SiH2OH(ads) → SiH2(ads) + OH(ads) on Si-terminated t-WSi2(112); optB88-vdW//rev-vdW-DF2 (remark: not checked against measurements); surface reaction energy ΔE, each adsorbate in its own cell -0.39 eV